Calculated properties

## ScRhIrZn (space group Pmmm)
r2SCAN results
elastic constant (C11): 243 GPa
elastic constant (C12): 155 GPa
elastic constant (C13): 153 GPa
elastic constant (C22): 271 GPa
elastic constant (C23): 122 GPa
elastic constant (C33): 280 GPa

## TiBr3 (space group P-1)
r²SCAN+U+rVV10 results
elastic constant (C11): 45.6 GPa
elastic constant (C12): 14.1 GPa
elastic constant (C13): 4.7 GPa
elastic constant (C22): 43.9 GPa
elastic constant (C23): 5.9 GPa
elastic constant (C33): 25.3 GPa

## marcasite-type cobalt diselenide
r2SCAN results
elastic constant (C44): 52.1 GPa
elastic constant (C55): 37.0 GPa
elastic constant (C66): 60.0 GPa

## PdAg2Sn4 (space group C2/m)
r2SCAN results
elastic constant (C44): 29.6 GPa
elastic constant (C55): 19.4 GPa
elastic constant (C66): 26.2 GPa
elastic constant (C15): -11.8 GPa
elastic constant (C25): -4.0 GPa
elastic constant (C35): -9.9 GPa